Task: estimate the DFT (r2SCAN) result for CdIn2SnAs3P [Cm] (50% unlike-species pairs, Cm ordering).
Answer: density 5.358 g/cm³, mean distance to the nearest neighbour 2.586 Å, lattice constant a 12.14 Å, lattice constant b 8.558 Å, lattice constant c 8.546 Å and β of the conventional cell 90.09 °

Task: estimate the DFT (LDA) result for NbWTa2Te8 [Pmm2] (remark: doubtful: it includes the strain energy of another functional's geometry).
Answer: energy of formation -0.22 eV/atom

Task: estimate the EAM (force field) result for TiFe2Al [P4/mmm].
Answer: lowest optical phonon at the zone centre (negative if imaginary) 170.8 cm⁻¹

Task: estimate the DFT (PBEsol) result for Sr2SnSb2 [Cmc21].
Answer: lowest optical phonon at the zone centre (negative if imaginary) 37.23 cm⁻¹